crystal; functional; Zn-L bond length (L bound through C) [angstrom]; Zn-L bond length (L bound through N) [angstrom]; intrinsic atomic orbital charge on the central Zn [e]; Bader partial charge on the Zn centre [e]
gaseous ZnMe(NHEt); PBE0-D3(BJ); 1.911; 1.805; 1.25; 0.93